Computed values

NaLiTa2O6 (R3), 1 + 1 superlattice
functional: SCAN
orientationally averaged effective hole mass (harmonic average): 2.530 m_0

monoclinic Pb3SnTe4 (C2/m, #12)
functional: r2SCAN meta-GGA
remark: doubtful
orientationally averaged effective hole mass (harmonic average): 0.108 m_0

tetragonal BaSrCd2Bi2H2 (P4mm, #99), 1 + 1 superlattice
functional: mTASK
orientationally averaged effective hole mass (harmonic average): 0.388 m_0
median optical excitation energy: 4.041 eV

trigonal BaAlSnH (P3m1, #156)
functional: TASK
orientationally averaged effective hole mass (harmonic average): 0.222 m_0

hexagonal ScHBr2 (P6_3/mmc, #194)
functional: vdW-DF-C09
orientationally averaged effective hole mass (harmonic average): 1.412 m_0

rhombohedral RbNdS2 (R-3m, #166)
functional: PBEsol+SOC
remark: doubtful
orientationally averaged effective hole mass (harmonic average): 4.540 m_0

monoclinic GeSeS (P2_1/c, #14), 2 + 2 superlattice
functional: r2SCAN-L
orientationally averaged effective hole mass (harmonic average): 0.683 m_0

tetragonal Ba2OTe (P4/nmm, #129)
functional: HSE06 hybrid DFT
orientationally averaged effective hole mass (harmonic average): 0.552 m_0